Calculated properties

1. Zn₂BeCaS₄ (#121): r²SCAN heat of formation -1.27 eV/atom